HISS predicts that a neutral selenium antisite on the tellurium site (site 1 of 3) in a sheet of InGa$_{5}$Te$_{3}$Se$_{3}$ (36-atom cell) has an electron affinity of 3.36 eV.
HSE06 hybrid DFT predicts that a neutral Mn-on-Pt antisite (site 3 of 5) in MnPt14Pd [P4/mmm] (32-atom cell) has a density of states within about 0.4 eV of the Fermi level of 0.629 states/eV per atom, a spin polarisation near the Fermi level of -31.93 %, a net spin moment of the cell of 26.77 μB and a largest spin moment on one atom of 4.331 μB.
DFT (PBEsol) gives the Ba-Mg-Ag compound Ba$_{6}$Mg$_{5}$Ag [Cmmm, #65] a volume of 37.9 Å³/atom.
r²SCAN+rVV10+SOC gives P substituting for Se in PtPdTe2Se2 [P21/c] (1 in 8) (remark: doubtful: it includes the strain energy of another functional's geometry) a substitution energy of 0.16 eV.